With DFT-r2SCAN, we obtain for monoclinic Hf2ZrTiSi4 (Pm) a unit-cell edge length a of 5.200 Å, a cell length b of 3.742 Å, a lattice constant c of 6.822 Å, a crystal density of 7.610 g/cm3, a mean distance to the closest neighbouring atom of 2.556 Å and a lattice parameter β (conventional cell) of 90.56 deg.
With DFT-PBEsol, we obtain for monoclinic AsSbSeTe2 (C2) (under 3 GPa pressure) a unit-cell edge length a of 10.02 Å, a cell length b of 7.498 Å, a lattice constant c of 7.134 Å, a crystal density of 6.868 g/cm3, a mean distance to the closest neighbouring atom of 2.633 Å and a minimum first-shell distance around Se of 2.443 Å.
Calculations on monoclinic HfZr2S3Te3 (Cm) (under 1.5 GPa pressure) with r²SCAN+D3(BJ) yield a unit-cell edge length a of 19.54 Å, a cell length b of 3.749 Å, a lattice constant c of 6.339 Å, a crystal density of 6.028 g/cm3, a mean distance to the closest neighbouring atom of 2.634 Å and a minimum first-shell distance around Hf of 2.474 Å.
With DFT-r2SCAN, we obtain for tetragonal Ca3CuN2O (P4/mmm) (ε_[001] = +3%, uniaxial) a unit-cell edge length a of 3.469 Å, a lattice constant c of 8.786 Å, a crystal density of 3.578 g/cm3, a mean distance to the closest neighbouring atom of 2.159 Å, a minimum first-shell distance around Ca of 2.405 Å and a longest center-to-vertex distance in the Ca coordination polyhedron of 2.578 Å.
Calculations on trigonal Nb4MoSi3C8 (P3m1) ((0001)-plane biaxial strain: -0.8%) with DFT-r2SCAN yield a unit-cell edge length a of 3.196 Å, a lattice constant c of 22.53 Å, a crystal density of 5.398 g/cm3, a mean distance to the closest neighbouring atom of 1.975 Å, a minimum first-shell distance around Si of 1.913 Å and a longest center-to-vertex distance in the Si coordination polyhedron of 1.942 Å.
Calculations on trigonal Sr3Pb3N2Bi2 (P-3m1) with DFT-r2SCAN yield a unit-cell edge length a of 7.176 Å, a lattice constant c of 12.68 Å, a crystal density of 7.816 g/cm3, a mean distance to the closest neighbouring atom of 2.692 Å, a minimum first-shell distance around Sr of 2.524 Å and a longest center-to-vertex distance in the Sr coordination polyhedron of 2.602 Å.
Calculations on orthorhombic TiMo2Co (Imm2) (spin-parallel state) with DFT-PBEsol yield a unit-cell edge length a of 3.114 Å, a cell length b of 4.330 Å, a lattice constant c of 8.349 Å, a crystal density of 8.810 g/cm3 and a mean distance to the closest neighbouring atom of 2.584 Å.
Calculations on Fe4IrNiSi2 (P-4m2) with DFT-PBEsol yield a unit-cell edge length a of 4.035 Å, a lattice constant c of 5.571 Å, a crystal density of 9.710 g/cm3 and a mean distance to the closest neighbouring atom of 2.431 Å.